Calculated properties

compound & space group & system & theory & remark & result \\
\hline
TiPtSe4 & #164 & - & r2SCAN+D3(BJ) & - & N(E) within ~0.2 eV of E_F 0.226 states/eV per atom \\
Rh3In & #221 & in the Pt3In lattice & r2SCAN+SOC & - & N(E) within ~0.2 eV of E_F 1.143 states/eV per atom; mean carrier speed at the Fermi energy 2.816 10⁵ m/s \\
RbCd3ZnPAs2 & #25 & - & LAK & - & formation energy per atom -0.33 eV per atom \\
Co4RuWSi4 & #65 & - & r2SCAN+rVV10 & doubtful: the cell and its end members may not have kept one structure & formation energy referenced to the I4/mmm phases of Co2WSi2 and Co2RuSi2 15.31 meV per atom \\
Ra4SbP3H4 & #160 & - & r²SCAN & doubtful & mean high-frequency relative permittivity 5.911; isotropically averaged refractive index n(λ → ∞) 2.431 \\
Ir2PtRhAl2 & #99 & - & LDA & - & volume per atom 13.6 A^3/atom \\
AsS2 & #4 & - & GLLB-SC & - & calculated E_gap 2.23 eV \\
stannite Cu2CdSiTe4 & #121 & under biaxial strain of +1% in the (001) plane & evGW@r2SCAN & - & calculated minimum direct band gap 1.095 eV \\
ZrCo2Ge & Immm & - & HSE06 & - & calculated E_gap 0.00 eV \\
TiNbNi2Zn2 & #164 & - & SevenNet-0 (machine-learned potential) & - & G_VRH 35.98 GPa; E_VRH 100.3 GPa; elastic stiffness constant C11 250.9 GPa; elastic stiffness constant C12 173.5 GPa; elastic stiffness constant C13 113.2 GPa; elastic stiffness constant C33 172.9 GPa \\
HgGaAsTe & #8 & - & PBEsol & doubtful: it relaxed to a cell whose proportions differ from the given one's by over 8% & volume per atom 28.1 A^3/atom \\
FrNa2AsS4 & I-42m & +2.25% biaxial strain in the (100) plane & r2SCANh & - & calculated minimum direct band gap 3.225 eV \\
HfSnS2Te2 & P3m1 & - & HISS+SOC & - & N(E) within ~0.2 eV of E_F 0.334 states/eV per atom \\
NaLi2WO3F3 & #146 & - & HSE06 & - & volume per atom 11.4 A^3/atom \\
Sr2AuAs & #160 & - & SCAN & doubtful: it includes the strain energy of another functional's geometry & structural energy difference relative to the Fm-3m form 96.97 meV per atom \\
W2Ru3Pt3 & #187 & - & HSE06 & - & N(E) within ~0.2 eV of E_F 0.540 states/eV per atom \\